Computed values

r²SCAN gives Ga5N2As2Sb (R3m, #160) (+2% (0001) biaxial strain) an energy relative to the unstrained cell of 7.789 meV/atom and a mean in-plane stress, positive in tension of 3.179 GPa. PET-OMat-S (machine-learned potential) predicts that In4AsSb3 (Pmm2, #25) (-1% (001) biaxial strain) has an energy relative to the unstrained cell of 1.079 meV/atom and a mean in-plane stress, positive in tension of -0.508 GPa. rev-vdW-DF2 predicts that InGaS2 (R3m) (-1% biaxial strain in the (0001) plane) has an energy relative to the unstrained cell of 1.617 meV/atom and a mean in-plane stress, positive in tension of -1.088 GPa. GGA-PBEsol predicts that ScGaAl2N4 (P3m1, #156) (+1% [0001] uniaxial strain) has an energy relative to the unstrained cell of 0.875 meV/atom and a uniaxial stress, positive in tension of 2.449 GPa. PET-OMAD-S (machine-learned potential) predicts that Ni2PtAg3Bi6 (R-3) (+0.5% biaxial strain in the (0001) plane) has an energy relative to the unstrained cell of 0.378 meV/atom and a mean in-plane stress, positive in tension of 0.534 GPa. GFN1-xTB (tight binding) predicts that Pb5Se4Te (R-3m, #166) (-1% (0001) biaxial strain) has an energy relative to the unstrained cell of 1.397 meV/atom and a mean in-plane stress, positive in tension of -0.851 GPa. GGA-PBEsol gives delafossite silver indium oxide (+1.6% biaxial strain parallel to (11-20), zero out-of-plane strain) an energy relative to the unstrained cell of 6.873 meV/atom and a mean in-plane stress, positive in tension of 4.900 GPa. r2SCAN+SOC predicts that In2AlGaS4 (Cm, #8) (-0.5% (010) biaxial strain) has an energy relative to the unstrained cell of 0.295 meV/atom and a mean in-plane stress, positive in tension of -0.398 GPa.